Computed values

CoAl (Pm-3m), randomly located oxygen interstitial defects (O_i), c = 2.8/100 per lattice site, FM starting guess, static ions, averaged over current directions by LDA + Kubo-Greenwood on PBEsol geometries (remark: not checked against measurements; the interstitials may not be on their most stable site; another site could change it twofold or more) → residual electrical resistivity of the up-spin subband alone (initial moments taken as spin up) 190 micro-ohm cm, residual electrical resistivity of the down-spin subband alone (initial moments taken as spin up) 190 micro-ohm cm
Ni3Al (Pm-3m), randomly located oxygen interstitial defects (O_i), c = 12.0/100 per lattice site, FM starting guess, static ions, averaged over current directions by r2SCAN + Kubo-Greenwood on PBEsol geometries (remark: not checked against measurements; any ferromagnetism of this host is weak, and may not be real; this functional tends to overestimate metals' moments) → residual electrical resistivity of the up-spin subband alone (initial moments taken as spin up) 340 micro-ohm cm, residual electrical resistivity of the down-spin subband alone (initial moments taken as spin up) 270 micro-ohm cm